| formula | space group | system | method | remark | isotropic ⁶⁹Ga hyperfine coupling a [MHz] | axial ⁶⁹Ga hyperfine coupling b (A∥ = a + 2b) [MHz] |
|---|---|---|---|---|---|---|
| wurtzite GaN | P63mc | Mn on Ga's site next to a vacancy of N, charge +1, spin 2, about Cs symmetry, nucleus: Ga with 4 N at 1.93 to 1.98 Å, 3.12 Å from the atom with the most spin, mean of 2 alike | HSE06 | the isotropic part lacks core polarization | 8.96 | 0.62 |